low-density a-InGaZnO₄ (ρ = 5.53 g/cm³), O atom (bonded to 3 Ga; 2.59 Å from the defect) at an O vacancy holding two H (charge +2; as one H on metal and a hydroxyl; the missing O was bonded to 1 In, 1 Ga and 1 Zn; nearest metals Zn at 1.9 Å, In at 2.1 Å, Ga at 2.7 Å, Zn at 3.4 Å and Zn at 3.4 Å) by HSE06 on r²SCAN geometries (remark: such values missed their lab check; a learned potential made the glass) -> ¹⁷O QCC (C_Q) -3.57 MHz